DFT results

Ti3PtN (R-3c, no. 167) by DFT (r2SCAN) -> computed E_gap with SO coupling 0.00 eV
PtVTe4 (P2/m, no. 10) by r²SCAN+rVV10 -> computed E_gap with SO coupling 0.00 eV
Ba2Zn2SnAs4 (C2/m, no. 12) by hybrid DFT (HSE06) -> computed E_gap with SO coupling 0.00 eV
Rb4AgPu3S8 (R-3m, no. 166) by r²SCAN+rVV10 -> computed E_gap with SO coupling 0.00 eV
La2SbTe (Pmmn, no. 59) by r²SCAN+rVV10 -> computed E_gap with SO coupling 0.00 eV
Sc6BBi2 (Fm-3m, no. 225) by DFT (r2SCAN) -> computed E_gap with SO coupling 0.00 eV
Zn4TlP3 (R-3m, no. 166) by hybrid DFT (HSE06) -> computed E_gap with SO coupling 0.00 eV
BaAgTe2 (P4/nmm, no. 129) by hybrid DFT (HSE06) -> computed E_gap with SO coupling 0.00 eV
Pd8In2Se (P4/mmm, no. 123) by hybrid DFT (HSE06) -> computed E_gap with SO coupling 0.00 eV
TaV3C2 (Imma) by DFT (r2SCAN) -> computed E_gap with SO coupling 0.00 eV
Sc4IrPd2 (R-3m) by DFT (r2SCAN) -> computed E_gap with SO coupling 0.00 eV
Na2YPaTe4 (P2/m) by r²SCAN+rVV10 -> computed E_gap with SO coupling 0.00 eV
Sr8Pt2Au3 (Cmmm, no. 65) by DFT (r2SCAN) -> computed E_gap with SO coupling 0.00 eV
ThSbSe (P4/nmm, no. 129) by r²SCAN+rVV10 -> computed E_gap with SO coupling 0.00 eV
Ti3Ru4Sn (Pmmm, no. 47) by hybrid DFT (HSE06) -> computed E_gap with SO coupling 0.00 eV
Y2Sc2Sn2C (I4/mmm, no. 139) by hybrid DFT (HSE06) -> computed E_gap with SO coupling 0.00 eV